First-principles data

gaseous GeF4(NH3) by PBE0-D3(BJ) → dipole moment 6.45 D, E_HOMO -10.62 eV, calculated HOMO-LUMO separation 9.32 eV, E_ZPVE 129.3 kJ/mol, S° at T = 298 K 362 J/(mol K), harmonic wavenumber of the most intense infrared absorption 740 cm^-1
gaseous Si6O7Cl10 (SMILES Cl[Si]1(Cl)O[Si](Cl)(Cl)O[Si]2(Cl)O[Si](Cl)(Cl)O[Si](Cl)(Cl)O[Si](Cl)(O1)O2), from the crystal with space group P21/m, 2 formula units per primitive cell by rev-vdW-DF2 → dipole moment 0.09 D, average silicon–chlorine bond length 2.027 Å, average silicon–oxygen bond length 1.627 Å
gaseous TaHF, name: fluorohydridotantalum by ωB97M-V without VV10//ωB97X-D3(BJ) (remark: a ground state's spin is unsure) → dipole moment 1.45 D
gaseous TaCl4, name: tantalum tetrachloride by ωB97M-V without VV10//ωB97X-D3(BJ) → dipole moment 0.00 D
gaseous YMeCl2, name: dichloro(methyl)yttrium by ωB97M-V without VV10//ωB97X-D3(BJ) → dipole moment 1.20 D
gaseous CrO(OH)2Cl2 by ωB97X-D3(BJ) → dipole moment 1.48 D
gaseous W((CH3)3CNH)F5 by ωB97X-D3(BJ) → dipole moment 5.38 D
gaseous Mo(NH2)(OH)F4 by ωB97X-D3(BJ) → dipole moment 3.71 D
gaseous ZrCl2(OH)2 by PBE0-D3(BJ) → dipole moment 3.95 D, E_HOMO -8.94 eV, calculated HOMO-LUMO separation 7.64 eV, E_ZPVE 70.7 kJ/mol, S° at T = 298 K 393 J/(mol K), harmonic wavenumber of the most intense infrared absorption 4003 cm^-1
Rb + Hg system (two neutral atoms in free space), lowest electronic state found, positive if the Hg end is positive by scalar-relativistic r2SCAN → μ at 1.4 Å separation -6.11 D, μ at 1.5 Å separation -6.43 D, μ at 1.6 Å separation -6.67 D, μ at 1.8 Å separation -6.98 D, μ at 2 Å separation -7.16 D, μ at 2.2 Å separation -7.32 D
gaseous Ni(CO)2, name: dicarbonylnickel by ωB97M-V without VV10//ωB97X-D3(BJ) → dipole moment 1.11 D
gaseous Ta(NtBu)(NH2), name: amido(tert-butylimido)tantalum by ωB97M-V without VV10//ωB97X-D3(BJ) → dipole moment 1.69 D
gaseous SiHF3 by PBE0-D3(BJ) → dipole moment 1.34 D, E_HOMO -11.26 eV, calculated HOMO-LUMO separation 11.25 eV, E_ZPVE 47.0 kJ/mol, S° at T = 298 K 278 J/(mol K), harmonic wavenumber of the most intense infrared absorption 992 cm^-1
gaseous Bi(vinyl)3, name: trivinylbismuth by ωB97M-V without VV10//ωB97X-D3(BJ) → dipole moment 0.07 D
an isolated pair of neutral Xe and Ir atoms, lowest electronic state found, positive if the Ir end is positive by scalar-relativistic r2SCAN → μ at 1.5 Å separation 0.21 D, μ at 1.6 Å separation 0.15 D, μ at 1.8 Å separation -0.22 D, μ at 2 Å separation -0.09 D, μ at 2.2 Å separation -0.81 D, μ at 2.4 Å separation -1.50 D
Be + Cu system (two neutral atoms in free space), lowest electronic state found, positive if the Cu end is positive by scalar-relativistic r2SCAN → μ at 0.1 Å separation -0.04 D, μ at 0.125 Å separation 0.10 D, μ at 0.15 Å separation 0.24 D, μ at 0.2 Å separation 0.32 D, μ at 0.25 Å separation 0.19 D, μ at 0.3 Å separation -0.02 D
gaseous PdCl, name: palladium monochloride by ωB97M-V without VV10//ωB97X-D3(BJ) → dipole moment 5.18 D
gaseous AlCl, name: aluminium monochloride by ωB97M-V without VV10//ωB97X-D3(BJ) → dipole moment 1.80 D
gaseous RhH3(CO)3 by ωB97X-D3(BJ) → dipole moment 1.70 D
gaseous RuH2(Me-amd)2(CO), Me-amd: N,N'-dimethylacetamidinate by ωB97X-D3(BJ) (remark: a species has a lower, rearranged form) → dipole moment 4.53 D
gaseous Zr(C14H25N2)2(NMe2)2 (C14H25N2 has SMILES CC(=NC1CCCCC1)[N-]C1CCCCC1), from the crystal with space group P21/c, 4 formula units per primitive cell by rev-vdW-DF2 → dipole moment 2.23 D, average zirconium–nitrogen bond length 2.234 Å
gaseous SeOCl, name: chlorooxoselenium by ωB97M-V without VV10//ωB97X-D3(BJ) → dipole moment 2.41 D
Li + K system (two neutral atoms in free space), lowest electronic state found, positive if the K end is positive by scalar-relativistic r2SCAN → μ at 1.2 Å separation 4.27 D, μ at 1.3 Å separation 4.03 D, μ at 1.4 Å separation 3.79 D, μ at 1.5 Å separation 3.55 D, μ at 1.6 Å separation 3.34 D, μ at 1.8 Å separation 2.99 D
gaseous Mo(O2CH)3, name: tris(formato)molybdenum by ωB97M-V without VV10//ωB97X-D3(BJ) → dipole moment 0.00 D
gaseous SbHF, name: fluorohydridoantimony by ωB97M-V without VV10//ωB97X-D3(BJ) → dipole moment 2.47 D
gaseous Ir(acnac)3, acnac: 4-methylamino-3-penten-2-onato by PBE0-D3(BJ) → dipole moment 2.65 D, E_HOMO -4.93 eV, calculated HOMO-LUMO separation 4.29 eV, E_ZPVE 1222.8 kJ/mol, S° at T = 298 K 759 J/(mol K), harmonic wavenumber of the most intense infrared absorption 1577 cm^-1
Ni + Ba system (two neutral atoms in free space), lowest electronic state found, positive if the Ba end is positive by scalar-relativistic r2SCAN → μ at 0.3 Å separation -1.15 D, μ at 0.35 Å separation -0.45 D, μ at 0.4 Å separation -0.54 D, μ at 0.45 Å separation 0.06 D, μ at 0.5 Å separation -0.06 D, μ at 0.6 Å separation -1.65 D
gaseous CdH2 by PBE0-D3(BJ) → dipole moment 0.00 D, E_HOMO -7.82 eV, calculated HOMO-LUMO separation 6.98 eV, E_ZPVE 29.4 kJ/mol, S° at T = 298 K 209 J/(mol K), harmonic wavenumber of the most intense infrared absorption 1820 cm^-1
gaseous Zr(MeCp)(OiPr)3 by PBE0-D3(BJ) → dipole moment 0.95 D, E_HOMO -6.59 eV, calculated HOMO-LUMO separation 6.34 eV, E_ZPVE 1063.8 kJ/mol, S° at T = 298 K 714 J/(mol K), harmonic wavenumber of the most intense infrared absorption 1199 cm^-1
an isolated pair of neutral P and K atoms, lowest electronic state found, positive if the K end is positive by scalar-relativistic r2SCAN → μ at 0.45 Å separation 0.89 D, μ at 0.5 Å separation 0.96 D, μ at 0.6 Å separation 1.35 D, μ at 0.7 Å separation 3.63 D, μ at 0.8 Å separation 2.99 D, μ at 0.9 Å separation 3.10 D
gaseous IrCp(CO)(OH2) by PBE0-D3(BJ) → dipole moment 3.22 D, E_HOMO -4.81 eV, calculated HOMO-LUMO separation 3.50 eV, E_ZPVE 310.1 kJ/mol, S° at T = 298 K 412 J/(mol K), harmonic wavenumber of the most intense infrared absorption 2023 cm^-1
Al + Nb system (two neutral atoms in free space), lowest electronic state found, positive if the Nb end is positive by scalar-relativistic r2SCAN → μ at 1.8 Å separation 2.91 D, μ at 2 Å separation 1.02 D, μ at 2.2 Å separation 1.26 D, μ at 2.4 Å separation 1.33 D